First-principles data

At the rev-vdW-DF2//r2SCAN+rVV10 level, HNMe2 adsorbed on amorphous SiO2 with 4.1 Si-CH3 per nm² (non-dissociative adsorption, θ = 0.69 nm⁻²) (remark: not checked against measurements; one small patch, and a learned potential made the glass) shows an adsorption energy (negative if bound) of -0.48 eV.